{"compound": "monoclinic ordered AgIn₀.₉₃₇₅Ga₀.₀₆₂₅SeS", "space_group": "C2, No. 5", "method": "HSEsol", "computed energy gap [eV]": 1.2}